Task: estimate the an optimally tuned hybrid (PBE-based, with a spin-orbit correction) result for CsRbLu2O4 (P-6m2).
Answer: calculated E_g,dir − E_g,fund (OT hybrid functional) 0.36 eV

Q: What does an optimally tuned hybrid (PBE-based, with a spin-orbit correction) give for Nb(BO3)(TeO3) (P2_1)?
A: The calculated E_g,dir − E_g,fund (OT hybrid functional) is 0.03 eV.

Task: estimate the an optimally tuned hybrid (PBE-based) result for CaMgNiH4 (P2_13).
Answer: calculated E_g,dir − E_g,fund (OT hybrid functional) 0.11 eV, tuned short-range Hartree–Fock exchange fraction 13.1 % and WF spread Ω for the orbital used to tune the hybrid 2.72 Å²

Task: estimate the an optimally tuned hybrid (PBE-based, with a spin-orbit correction) result for double perovskite Ba2LuNbO6.
Answer: calculated E_g,dir − E_g,fund (OT hybrid functional) 0.00 eV

Task: estimate the an optimally tuned hybrid (PBE-based) result for beta-CaB4O7.
Answer: calculated E_g,dir − E_g,fund (OT hybrid functional) 0.34 eV, tuned short-range Hartree–Fock exchange fraction 36.0 % and WF spread Ω for the orbital used to tune the hybrid 0.82 Å²

Q: What does an optimally tuned hybrid (PBE-based, with a spin-orbit correction) give for 2H-PbI2?
A: The calculated E_g,dir − E_g,fund (OT hybrid functional) is 0.00 eV.

Q: What does an optimally tuned hybrid (PBE-based, with a spin-orbit correction) give for Cs2Tl4SbF9 (P1)?
A: The calculated E_g,dir − E_g,fund (OT hybrid functional) is 0.02 eV.

Task: estimate the an optimally tuned hybrid (PBE-based, with a spin-orbit correction) result for SrCaSi2N4 (P-1).
Answer: calculated E_g,dir − E_g,fund (OT hybrid functional) 0.24 eV

Q: What does an optimally tuned hybrid (PBE-based) give for Mg2H(BH4)3 (C2)?
A: The calculated E_g,dir − E_g,fund (OT hybrid functional) is 0.53 eV, the tuned short-range Hartree–Fock exchange fraction is 53.1 % and the WF spread Ω for the orbital used to tune the hybrid is 1.28 Å².

Task: estimate the an optimally tuned hybrid (PBE-based, with a spin-orbit correction) result for PbFCl-type BaBrF.
Answer: calculated E_g,dir − E_g,fund (OT hybrid functional) 0.00 eV

Task: estimate the an optimally tuned hybrid (PBE-based) result for LiAl3P2S2 (Pmc2_1).
Answer: calculated E_g,dir − E_g,fund (OT hybrid functional) 0.00 eV, tuned short-range Hartree–Fock exchange fraction 39.1 % and WF spread Ω for the orbital used to tune the hybrid 1.94 Å²

Task: estimate the an optimally tuned hybrid (PBE-based, with a spin-orbit correction) result for thoreaulite (SnTa2O6).
Answer: calculated E_g,dir − E_g,fund (OT hybrid functional) 0.03 eV